DFT results

r2SCAN run on amorphous InGaZnO4 cooled from the melt at 270 K/ps, Zn atom (bonded to 4 O and 1 H; to 4 O without the defect; 2.02 Å from the defect) at interstitial H (charge -1; as H on metal; nearest metals Zn at 1.6 Å, Zn at 2.0 Å, In at 2.7 Å, Ga at 2.8 Å and Zn at 3.1 Å) (remark: not checked against measurements; a learned potential made the glass; usually not the lowest form at this charge; includes a lasting rearrangement of the glass; without the cell's charged background, about 0.2 eV higher per unit of positive charge; with the core hole its sign may differ) finished: initial-state ΔBE(Zn 1s) vs. the Zn mean in the defect-free film = -0.46 eV, Zn 1s binding energy shift without final-state effects, relative to the same atom in the absence of the defect = -0.34 eV
ωB97M-V//r2SCAN+rVV10 run on amorphous Al2O3 with a surface OH concentration of 7.2 × 10¹⁴ cm⁻², etch step *Al + *OH + HCl(g) + H2O(g) → *Al-Cl + H2O(g) + H2O(g) (HCl turning OH into H2O, with H2O as the proton's relay), 1.11 nm^2 surface supercell (remark: not checked against measurements; a barrierless path may exist; a higher saddle may lie on the way; one patch of a glass that a learned potential made; other bonds change too; the saddle covers only a later part of the step; the saddle may be that of another motion; the surface is metastable, as it has a lower form) finished: ETS − E_intermediate = 0.09 eV, relative energy of the transition state, with the separated reactants as zero = -1.16 eV, overall activation energy with desorption included, taken as the largest climb from any state to a later one = 1.16 eV
HSE06 on r2SCAN geometries run on amorphous indium-gallium oxide (1:1 In:Ga), Ga atom (bonded to 4 O; 3.00 Å from the defect) at interstitial H (charge +1; as a hydroxyl; nearest metals Ga at 2.4 Å, In at 2.7 Å, Ga at 3.0 Å, Ga at 3.0 Å and In at 3.1 Å) (remark: such values missed their lab check; a learned potential made the glass) finished: C_Q (e²qQ/h) of ⁷¹Ga = 19.9 MHz
BEEF-vdW on rescaled rev-vdW-DF2 geometries run on Cl in place of one Ti atom in the top plane of the Si/Ti-terminated C54-TiSi2(131) surface, axes a < b < c, Cl relaxes off the site (remark: the same calculation in rev-vdW-DF2 missed its lab check on pure metals; metastable, as the impurity lies lower away from the site) finished: Cl_Ti defect formation energy with chemical potentials fixed by gas-phase HCl minus ½ H2 for Cl and the elemental solid for Ti = 0.65 eV
PBE0-D3(BJ) run on the gas-phase reaction Si(OMe)3(OiPr) → Si(OH)(OMe)3 + propene finished: absolute wavenumber of the transition state's imaginary normal mode = 1553 cm-1, d(C-H) of the breaking bond in the transition state = 1.268 Å, d(O-C) of the breaking bond in the transition state = 2.120 Å, forming O-H bond length in the transition state = 1.421 Å
RPBE//rev-vdW-DF2 run on SiCl3CH3 adsorbed on Si-terminated Mo5Si3(110) (remark: the same calculation in rev-vdW-DF2 missed its lab check) finished: Ead (negative = bound) = 0.22 eV, formation energy relative to CH4(g), SiH4(g), HCl(g) and H2(g) = -1.74 eV
PBE0-D3(BJ)//ωB97X-D3(BJ) run on dissociative electron capture by gaseous GeHCl to give GeCl + H⁻ (remark: not checked against measurements) finished: thermochemical threshold Eth(0 K) = 2.09 eV
optB88-vdW//rev-vdW-DF2 run on reaction Al(MeCp)I2* → Al(MeCp)I* + I* on Al/Sc-terminated Al3Sc(111) (remark: the same calculation in rev-vdW-DF2 missed its lab check) finished: activation energy from the adsorbed reactant = 0.10 eV, TS energy vs. gas-phase reactant = -2.48 eV
r2SCAN+rVV10//rev-vdW-DF2 run on the reaction CH* → C* + H* on Al/Co-terminated CoAl(110) (remark: the same calculation in rev-vdW-DF2 missed its lab check; the slab's lower magnetic state isn't used) finished: activation energy from the adsorbed reactant = 0.85 eV
r2SCAN with HSE06 band edges run on Pb2ZrTiO6 in R3m, Cr on Zr's site (remark: a charge may not be stable; such peaks were too low in GaN; this method missed its lab check on levels) finished: peak emission energy Eem for electron capture at charge 0 (if radiative) = 1.43 eV
r2SCAN+rVV10//rev-vdW-DF2 run on the reaction CH3CH(CH3)NCHCNC(CH2)CH3* → CH3CH(CH3)NCHCNC(CH2)CH2* + H* on Ni(111) (remark: the same calculation in rev-vdW-DF2 missed its lab check; its magnetic state may differ from rev-vdW-DF2's) finished: activation energy from the adsorbed reactant = 0.60 eV
PBEsol+SOC + Landauer transport run on magnesium at the Σ5 [001](210) symmetrical tilt grain boundary in fcc iridium, sitting substitutionally on Ir positions, solute excess counted as 1.21 solute atoms per nm² (remark: the same calculation in r2SCAN missed its lab check on pure metals' clean boundaries; may not be converged) finished: segregation-induced change in GB specific resistance = 0.071 fΩ m², area-normalized resistance = 0.567 fΩ m², average probability of electron reflection = 52.6 %, Landauer–Büttiker conductance per unit area = 0.9267 ×10¹⁵ S/m²
PBE0-D3(BJ)//ωB97X-D3(BJ) run on GeH3 + H⁺ + 2e⁻ channel in the electron ionization of gas-phase GeH4 (remark: not checked against measurements) finished: thermochemical threshold Eth(0 K) = 17.10 eV
r2SCAN+rVV10 run on AlN(10-10) passivated with one NH2 group on every outermost Al and one H atom on every outermost N, band of the symmetric N-H stretch of weakly hydrogen-bonded NH2 bonded to Al (3 modes per cell) at the reacting site before the step N-H* + Hf(NEtMe)4 → N-Hf(NEtMe)3* + HNEtMe, supercell cross-section 0.9 nm² (remark: rough for a hydrogen-bonded group) finished: anharmonic frequency (Morse estimate) = 3282 cm-1
LDA run on Ruddlesden–Popper (RP) compound Ba2TiO4, stress-free I4/mmm crystal, undistorted RP cell directions, a no longer than b (remark: this method missed its lab check; functionals give different space groups) finished: unit-cell edge length a = 3.944 Å, b lattice parameter = 3.944 Å, c = 13.094 Å, volume per formula unit = 101.82 Å³
HSE06 on r2SCAN geometries run on amorphous indium-zinc oxide (1:5 In:Zn), Zn atom (neighbours O at 1.92, 2.00 and 2.06 Å; H at 1.63 Å; nearest metal Zn at 2.58 Å; 1.63 Å from the defect) at an O vacancy holding one H (charge +1; as H on metal; the missing O was bonded to 4 Zn; nearest metals Zn at 1.9 Å, Zn at 2.0 Å, Zn at 2.0 Å, Zn at 2.8 Å and Zn at 3.1 Å) (remark: such values missed their lab check; a learned potential made the glass) finished: ⁶⁷Zn quadrupole coupling C_Q (eQV_zz/h) = 18.2 MHz, electric field gradient asymmetry parameter = 0.31
RPBE//r2SCAN+rVV10 run on W(110) (clean surface), full inhibitor layer of benzenethiol (bound by PhSH → C6H5* + S* + ½ H2), 2.0 molecules per nm² in a 1.48 nm² surface cell (remark: r2SCAN+rVV10 missed its lab check on layers' densities and losses; the first product reacted further; this form may be reached only by further steps) finished: mean reaction energy per molecule = -3.08 eV, ΔE for re-adding the most weakly bound molecule to the layer = -2.17 eV
HSE06 run on silicon, substitutional K impurity, chemical potentials referenced to the elemental phases (remark: not converged with the cell's size; not checked against measurements) finished: formation energy in the -1 charge state with the Fermi level at the valence band maximum = 5.99 eV
ωB97M-V//PBE0-D3(BJ) run on the gas-phase reaction MoF2 → MoF + F finished: bond dissociation enthalpy at 298 K = 510.1 kJ mol⁻¹, Gibbs free energy of reaction at 298 K and 1 bar = 476 kJ mol⁻¹, Gibbs free energy of reaction at 500 K and 1 bar = 452 kJ mol⁻¹, Gibbs free energy of reaction at 700 K and 1 bar = 429 kJ mol⁻¹
HSEsol run on zircon (ZrSiO4), Si monovacancy, most favourable atomic arrangement for each defect charge (remark: the same atoms are lower as another defect; a doubtful state; the supercell may bias an open shell's anisotropy; not checked against measurements) finished: strain derivative of the formation energy in charge state 0 under tensile biaxial strain in the (001) plane = -99 meV/%, strain derivative of the defect formation energy for uniaxial stress along [100] (tensile strain positive), charge state 0, minimum over defect orientations = -56 meV/%, strain sensitivity of the defect formation energy under [100] uniaxial tensile stress, signed maximum over orientations (q = 0) = -38 meV/%
optB88-vdW//rev-vdW-DF2 run on the reaction SiHCH3* → SiCH3* + H* on Si-terminated PtSi(011) (axes b < a < c) (remark: not checked against measurements) finished: reaction energy with each species adsorbed separately = -0.45 eV
ωB97M-V//ωB97X-D3(BJ) run on gas-phase protolysis MoCp(CO)2(NO) + HCl → MoCl(CO)2(NO) + CpH finished: Eckart tunneling correction factor for the highest transition state at 100 °C = 1.9, Eckart tunneling correction factor for the highest transition state at 200 °C = 1.5, Eckart tunneling correction factor for the highest transition state at 300 °C = 1.3, Eckart tunneling correction factor for the highest transition state at 400 °C = 1.2
ωB97M(2)//PBE0-D3(BJ) run on gas-phase reaction SnMe3(vinyl) → SnHMe3 + C2H2 (remark: not checked against measurements) finished: enthalpy of activation at 298 K (one step) = 335.9 kJ mol⁻¹
PBE0-D3(BJ)//ωB97X-D3(BJ) run on OsO2F⁻ + O dissociation channel of electron attachment to an isolated OsO3F molecule (remark: not checked against measurements) finished: thermochemical threshold Eth(0 K) = 1.35 eV
PBEsol on r2SCAN geometries run on NiSi2 in Fm-3m, slip by 1/2[1-10] on (111), between atomic planes 0.78 Å apart, between its closer planes (remark: not checked against measurements) finished: unstable stacking fault energy γ_usf with relaxation only normal to the slip plane = 2332 mJ/m²
r2SCAN+rVV10 run on Ru(0001) (clean surface), reaction [C2H5S]* + Ru(EtCp)2 → EtCp* + [C2H5S]Ru(EtCp) (Ru(EtCp)2 = bis(ethylcyclopentadienyl)ruthenium) at a full inhibitor layer of diethyl sulfide (bound by Et2S → C2H5S* + C2H5*; 2.5 per nm²), simulation cell cross-section 1.57 nm² (remark: not checked against measurements) finished: ΔE, separated reactants → adsorbed products = 1.32 eV, reaction energy including product desorption, relative to the separated reactants = 2.51 eV
r2SCAN run on amorphous In-Ga-Zn-O (In:Ga:Zn = 1:3:2), O atom (neighbours Ga at 1.85 Å (which has 4 O), Ga at 1.90 Å (4 O), Zn at 2.19 Å (5 O), Ga at 2.26 Å (5 O); 3.11 Å from the defect) at an O vacancy holding one H (charge -1; as H on metal; the missing O was bonded to 1 Ga and 3 Zn; nearest metals Ga at 1.6 Å, Zn at 1.6 Å, Ga at 2.0 Å, Ga at 3.2 Å and Ga at 3.3 Å) (remark: not checked against measurements; a learned potential made the glass; it may ionize in a larger cell; metals trap two of the electrons, and in HSE06 such forms are almost never as stable as charge +1; without the cell's charged background, about 0.2 eV higher per unit of positive charge; with the core hole its sign may differ) finished: initial-state ΔBE(O 1s) vs. the O mean in the defect-free film = 0.02 eV, O 1s binding energy shift without final-state effects, relative to the same atom in the absence of the defect = -0.52 eV
HSE06+rVV10 on r2SCAN+rVV10 geometries run on one Sn atom on free-standing monolayer 1H-MoS2 with a 21.8° tilt boundary of pentagons and heptagons, with S-S bonds (remark: the same calculation in r2SCAN+rVV10 missed its lab check; the top is a crossing of two electronic states) finished: transition-state energy for penetration relative to the free atom = -1.20 eV, transition-state energy for passing through the sheet, relative to an adatom on the pristine sheet = -0.04 eV
PBE0-D3(BJ)//ωB97X-D3(BJ) run on MoHCl3 + Cl⁺ + 2e⁻ channel in the electron ionization of gas-phase MoHCl4 (remark: not checked against measurements) finished: thermochemical threshold Eth(0 K) = 15.31 eV
harmonic transition-state theory on RPBE//rev-vdW-DF2 run on RhCl2(ads) → RhCl(ads) + Cl(ads) on RhAl(110) with mixed Al/Rh termination finished: log10(k1/s⁻¹), forward step, T = 200 °C = 9.6, log10(k1/s⁻¹), forward step, T = 300 °C = 10.2, log10(k1/s⁻¹), forward step, T = 400 °C = 10.6, log10 of the reverse rate constant in s⁻¹ at 300 °C, per site at unit coverages = 11.4
LDA run on rutile-type TiO2 with 1 substitutional Al on the Ti sublattice and 1 interstitial Li per 16-formula-unit cell, most stable ordering identified (Cm), optimized at zero stress, undistorted rutile axes labeled so that a ≤ b (remark: the same calculation in r2SCAN+rVV10 missed its lab check; the rutile cell can't hold a distortion that may lower it; undoped rutile TiO2 comes out much too soft) finished: soft-mode wavenumber along a = 134 cm-1, wavenumber of the soft transverse optical phonon polarised along b = 88 cm-1, soft-mode frequency along the c axis = 102 cm-1, relative contribution of the soft mode to the lattice dielectric constant along a = 0.22, relative weight of the soft mode in the phonon part of the permittivity (E ∥ b) = 0.13, relative contribution of the soft mode to the lattice dielectric constant along c = 0.20
optB88-vdW//rev-vdW-DF2 run on ZrZn in Pm-3m (remark: not checked against measurements) finished: Gf at 200 °C (harmonic phonon calculation) = -0.274 eV per atom, Gf at 300 °C (harmonic phonon calculation) = -0.269 eV per atom, Gf at 400 °C (harmonic phonon calculation) = -0.264 eV per atom